{"compound": "amorphous InZnO_x (In/Zn = 5/1)", "system": "102 O atoms, defect-free, quenched sample 3", "method": "DFT (r2SCAN)", "remark": "not checked against measurements; a learned potential made the glass", "std dev of initial-state ΔBE(O 1s) over atomic sites [eV]": 0.34, "minimum initial-state O 1s binding energy shift relative to the mean [eV]": -0.94, "highest O 1s binding energy shift from the atoms' average in the initial-state approximation [eV]": 0.75}
{"compound": "amorphous multicomponent oxide with In, Ga and Zn cations in a mole ratio of 1:1:2", "system": "90 O atoms, defect-free, quenched sample 7", "method": "DFT (r2SCAN)", "remark": "not checked against measurements; a learned potential made the glass", "std dev of initial-state ΔBE(O 1s) over atomic sites [eV]": 0.35, "minimum initial-state O 1s binding energy shift relative to the mean [eV]": -0.83, "highest O 1s binding energy shift from the atoms' average in the initial-state approximation [eV]": 0.88}